hydrogen loss from adsorbed CH3OH (CH3OH* → CH2OH* + H*) on the Ru(0001) slab carrying 1.9 preadsorbed C5H4Me groups per nm², 1.59 nm² surface supercell by r2SCAN+rVV10//rev-vdW-DF2 (remark: the same calculation in rev-vdW-DF2 missed its lab check on clean surfaces' barriers; the clean surface's cell may differ in width) -> ΔΔE_TS (covered − clean, each vs. gas phase) 0.18 eV
the reaction RhCl(PF3)2* → Rh(PF3)2* + Cl* on Rh(211) precovered with 7.9 O per nm², 1.78 nm² cell by RPBE//rev-vdW-DF2 (remark: the barrier may be far too high, as the path may not begin at the reactant's lowest pose; the saddle has no imaginary mode on a rigid slab; the layer rearranges into a higher form than its reference, and a lower one may exist; the clean surface's value is doubtful) -> ΔΔE_TS (covered − clean, each vs. gas phase) 2.36 eV
HCHO* dissociation into HCO* + H* on the Mo(110) surface at an acac coverage of 2.3 nm⁻², 1.75 nm² cell, acac: acetylacetonate by optB88-vdW//rev-vdW-DF2 (remark: the same calculation in rev-vdW-DF2 missed its lab check on clean surfaces' barriers; the layer has a lower arrangement that the search missed; the clean surface's cell may differ in width) -> ΔΔE_TS (covered − clean, each vs. gas phase) 0.30 eV